| Formula | Symmetry | Method | Lowest optical phonon at the zone centre (negative if imaginary) [cm⁻¹] | Resistivity from phonons at 300 K (in the basal plane) [μΩ cm] | Resistivity from phonons at 300 K (along c) [μΩ cm] | Electron-phonon coupling constant λ | Electrons' mean free path at 300 K [nm] |
|---|---|---|---|---|---|---|---|
| Hf1 Mo3 Nb1 | R3m | DFT (PBEsol) | 157.1 | 9.724 | 11.53 | 0.352 | 9.275 |